We ran MS0 on CdHgSnSiBi4 (I-4, no. 82) (remark: doubtful: it includes the strain energy of another functional's geometry) and found that its mixing energy relative to Hg2SnSiBi4 and Cd2SnSiBi4 in the I-4 structure is 1.623 meV/atom.